Computed values

Formula & Functional & Ground-state spin multiplicity (2S+1) \\
\hline
gaseous Ni(CH3S)Cp & ωB97M-V//ωB97X-D3(BJ) & 3 \\
gaseous MoOCp(CO)(NO) & ωB97M-V//ωB97X-D3(BJ) & 1 \\